Calculated properties

CdTe (space group I-4m2) (under +0.75% of biaxial strain in the (001) plane) was studied in PBEsol, where its lattice constant a equals 4.628 Å and its c-axis length equals 6.408 Å.
Within PBE+D3(BJ), Nb substituting for Ta in TaMoSe3Te (space group P3m1) (1 in 4) is found to have a lattice constant a of 3.410 Å, a c-axis length of 12.81 Å, an avg. dopant–NN distance (6 neighbors) of 2.595 Å and a volumetric strain based on volume per atom of -0.119 %.
TiNiGe2 (space group Pmn21) was studied in PBEsol, where its lattice constant a equals 3.873 Å, its b equals 5.767 Å, its c-axis length equals 5.126 Å, its ρ equals 7.304 g cm⁻³, its mean nearest-neighbour distance equals 2.443 Å and its shortest interatomic distance equals 2.403 Å.
Sn_{As} in B3P2As (space group Imm2) (1 in 5) was studied in r2SCAN, where its lattice constant a equals 3.271 Å, its b equals 9.841 Å, its c-axis length equals 4.662 Å, its avg. dopant–NN distance (4 neighbors) equals 2.210 Å and its volumetric strain based on volume per atom equals 1.784 %.